Within r2SCAN, the neutral barium vacancy (V_Ba) (site 2 of 2) in Ba₃Ge₂Zn₄ (space group C2/m, #12) (27 atoms per supercell) is found to have a density of states N(E) averaged over approximately EF ± 0.4 eV of 0.497 states/eV per atom.
A neutral Se-on-Te antisite (next to 3 W) in W3MoSe5Te3 (space group P1) (24-atom cell, from the pure elements) was studied in MS2 (remark: doubtful: it includes the strain energy of another functional's geometry), where its formation enthalpy equals -0.66 eV.
Iron on the cobalt site (Fe_Co) (site 1 of 2) in kotoite-type B₂Co₃O₆ (1-in-12 replacement) was studied in SOGGA11 (remark: not the ground state), where its net spin magnetic moment per cell equals 37 Bohr magnetons and its max. atomic spin moment ms equals 3.733 Bohr magnetons.
A slab model of the (112̄0) surface of F₂TlV (≈10-Å-thick layer with the outermost Tl substituted by In, indices in the ordered crystal's lattice basis) was studied in WC, where its density of states N(E) averaged over approximately EF ± 0.2 eV equals 0.372 states/eV per atom, its spin polarization near the Fermi level equals 49.35 % and its max. atomic spin moment ms equals 2.936 Bohr magnetons.
the (112̄0) AgMnSe₂ surface (space group P3̄m1, #164) (5.6 Å thick) was studied in PBEsol, where its density of states N(E) averaged over approximately EF ± 0.2 eV equals 0.477 states/eV per atom, its spin polarization near the Fermi level equals 85.35 % and its max. atomic spin moment ms equals 3.829 Bohr magnetons.
Within r2SCAN, neutral carbon in an interstitial position (Cᵢ) in Al₃Ir₂RhZr₃ (space group P31m, #157) (27 atoms per supercell) is found to have a maximum displacement of a host atom from its unrelaxed position of 0.238 angstrom.
Neutral nitrogen in an interstitial position (Nᵢ) in Cu₇Rh (space group Fm3̄m, #225) (32 atoms per supercell) was studied in HSE06, where its density of states N(E) averaged over approximately EF ± 0.4 eV equals 0.220 states/eV per atom.
Within HSE06, copper on the silver site (Cu_Ag) in Ag₂Ba₃Mg (space group P4/mmm, #123) (1-in-8 replacement) is found to have an energy of substitution of 0.57 eV.
Within r2SCAN, selenium on the iodine site (Se_I) (next to 2 In, 3 Rb and 1 Tl) in I₄InRb₂Tl (space group P2/m, #10) (1-in-16 replacement) is found to have a net spin magnetic moment per cell of 1 Bohr magnetons and a max. atomic spin moment ms of 0.220 Bohr magnetons.
the (101̄0) Mg₂NiSi surface (space group P6₃/mmc, #194) (7.1 Å thick) was studied in r2SCAN, where its average nearest-neighbor distance equals 2.454 angstrom, its distance between the top and bottom atomic planes of the slab equals 5.558 angstrom and its smallest interatomic separation equals 2.197 angstrom.
A neutral Si-on-Ru antisite in LiTaRuSi (space group F-43m) (32-atom cell, from the pure elements) was studied in r2SCAN, where its formation enthalpy equals 5.70 eV.
Within PET-OMat-S (machine-learned potential), the (001) Ni₃Ru₄ surface (space group C2/m, #12) (22.8 Å thick) is found to have a specific surface energy of 2.46 J/m2.
Within WC, a neutral tin self-interstitial (Snᵢ) in SnTe₄Y₅ (space group I4/m, #87) (30 atoms per supercell) is found to have a density of states N(E) averaged over approximately EF ± 0.4 eV of 0.411 states/eV per atom.
Within PBEsol, the (010) Ag₂AuF₆Ga surface (space group C2/m, #12) (12.8 Å thick) is found to have an E_vac − E_VBM of 6.43 eV.
A neutral Zr-on-Al antisite (site 1 of 4) in YZr3Al8 (space group P3m1) (36-atom cell, from the pure elements) was studied in PET-OMat-S (machine-learned potential), where its formation enthalpy equals 0.97 eV.
Within LDA, silver on the germanium site (Ag_Ge) in scheelite-type GeO₄Zr (1-in-4 replacement) is found to have a net spin magnetic moment per cell of 1 Bohr magnetons and a max. atomic spin moment ms of 0.273 Bohr magnetons.